crystal	case	functional	remark	Gibbs energy barrier at 25 °C (largest rise from the reactants or any minimum reached first) [kJ/mol]	log10 of the Eyring rate per bond in s⁻¹ (25 °C, 1 mol/L of etchant)
the aqueous cleavage of the W-O bond of WO2(OH)-OWO2OH (a cluster model of WO3) by acid hydrolysis with H3O⁺	no further explicit waters, etchant at 1 mol/L, hydrolysis	ωB97M-V/C-PCM//B3LYP-D4	this method missed its lab check; rough, as its top isn't a saddle; the metal has fewer neighbors than in many solids, so may react far more easily than its film; the metal may hold too few waters; with so few waters the barrier may be far off; ωB97M-V's barriers on metals are below measured ones; forms with a further bridge, which can be much lower, were left out	74.8	-0.3